formula, space group, system, functional, remark, E_surf [J/m^2]
MoN9(110), I4/m, -, r²SCAN, -, 0.02
YPtIn, Pnma, (001) surface, r²SCAN, -, 1.27
orthorhombic Ni2Si(013), -, spin-restricted, r²SCAN, -, 1.92
hauerite (MnS2), Pa-3, (201) surface, r2SCAN+rVV10, -, 0.75
Mn3CrTe6, P-31c, (2-1-11) surface, r²SCAN, -, 0.39
rhombohedral CrLaO3(12-32), -, -, r2SCAN+U, -, 1.71
ordered Be2GaGe1.5Si0.5N5(110), C2, -, r²SCAN, may be polar, 3.37
NiNbSi(001), Cmcm, -, r²SCAN, -, 2.43
Y2O2Se(001), I4/mmm, -, r2SCAN+rVV10, may be polar, 2.34
Lu2SiBr2(0001), P-3m1, -, r2SCAN+D4, -, 0.08
CrN, F-43m, (331) surface, r²SCAN, -, 1.69
BiBaAs2(201), C2/m, -, r²SCAN, -, 0.42